First-principles data

ilmenite-type calcium stannate, cobalt atom occupying a calcium lattice site (CoCa), site fraction 1/8 by r2SCAN → lattice parameter a 5.477 Å, length of lattice vector c 15.17 Å, average distance from the dopant site to its 6 nearest neighbors 2.260 Å, relative variation of the volume per atom -1.796 %